Au$_6$PtMg in I4/mmm | EAM (force field) | average volume per atom: 17.0 Å^3/atom
SrCsCO$_3$F in P$\bar{6}$m2 | HSE | m$_e$*: 0.52 m0
Y4Rh2Co2BC in I4/mmm | HSE | magnetic moment: 0.26 μB/atom
B1 rubidium fluoride, uniaxial ε_[110] = +2%, ε$_⊥$ = 0 | PBEsol+SOC | calculated E$_g$^dir: 5.609 eV; vs expt.: unstrained RbF (Fm-3m): band gap 10.4 eV
TiCo6Si5 in Cmmm, at 1.5 GPa | r²SCAN | magnetic moment: 0.50 μB/atom
TiIr2Al5 in I4/mmm | HSE12 | average volume per atom: 14.8 Å^3/atom
MnCr4Ir4 in Imm2 | mBEEF (remark: not the ground state) | magnetic moment: 1.22 μB/atom
Ba$_2$GeTe$_3$ in P$\bar{3}$m1 | HSE | calculated energy band gap: 1.85 eV
Ag$_2$LiCl$_3$ in Cmmm | r²SCAN | ΔH$_f$: -1.08 eV per atom
Cu3As in Pm-3n | HISS (remark: doubtful) | density of states N(E) averaged over approximately E$_F$ ± 0.2 eV: 0.058 states/eV per atom
ZrSe3 in P21/m, +0.8% uniaxial strain along [001] | GFN1-xTB (tight binding) (remark: doubtful: it relaxed to a cell whose proportions differ from the given one's by over 8%) | calculated E$_g$^dir: 0.484 eV
Lu$_6$O$_3$N$_2$ in C2/m, -0.75% (100) biaxial strain | r²SCAN | largest Lu–ligand distance in the first coordination shell: 2.378 Å | lattice strain Δd/d$_0$ of the (100) planes: 0.476 %